First-principles data

[DFT (r2SCAN)] rhombohedral LaAlO3 [R-3c], Ca on La's site next to a vacancy of Al (remark: a level of Ca_La–v_Al may be missing): metastable (−/2−) level relative to the valence band maximum = 0.75 eV, metastable (2−/3−) level relative to the valence band maximum = 0.58 eV, metastable (3−/4−) level relative to the valence band maximum = 0.53 eV
[hybrid DFT (HSE06)] β-Si3N4 [P63/m], C on N's site next to O on N's site (remark: the host may rearrange around C_N–O_N(-2); C_N–O_N(-1) is lower with its parts further apart): metastable (−/2−) level relative to the valence band maximum = 4.20 eV, metastable (−/2−) level's depth below the conduction band minimum = 1.57 eV
[hybrid DFT (HSE06)] beta-Ga2O3 [C2/m], Zr on Ga's site next to a vacancy of O (remark: Zr_Ga–v_O(+2) is lower with its parts further apart): metastable (2+/+) level relative to the valence band maximum = 1.86 eV, metastable (2+/+) level's depth below the conduction band minimum = 2.34 eV
[DFT (r2SCAN)] hexagonal GeO₂, P_Ge-F_O (remark: F_O–P_Ge(0) has rearranged away from the named sites): metastable (+/0) level relative to the valence band maximum = 2.19 eV
[hybrid DFT (HSE06)] zircon-type ZrSiO₄, La_Zr-La_Zr: metastable (0/−) level relative to the valence band maximum = 0.87 eV, metastable (0/−) level's depth below the conduction band minimum = 5.59 eV, metastable (−/2−) level relative to the valence band maximum = 0.78 eV, metastable (−/2−) level's depth below the conduction band minimum = 5.68 eV
[DFT (r2SCAN)] θ-Al₂O₃, V_O-V_O: metastable (2+/+) level relative to the valence band maximum = 2.48 eV, metastable (+/0) level relative to the valence band maximum = 2.64 eV
[hybrid DFT (HSE06)] monoclinic HfO₂, Oᵢ-Hᵢ: metastable (0/−) level relative to the valence band maximum = 1.61 eV, metastable (0/−) level's depth below the conduction band minimum = 4.11 eV, metastable (2−/3−) level relative to the valence band maximum = 3.44 eV, metastable (2−/3−) level's depth below the conduction band minimum = 2.28 eV
[DFT (r2SCAN)] C [Fd-3m], As on C's site next to As on C's site (remark: As_C–As_C(-2) is lower with its parts further apart; As_C–As_C(-1) is lower with its parts further apart): metastable (−/2−) level relative to the valence band maximum = 3.50 eV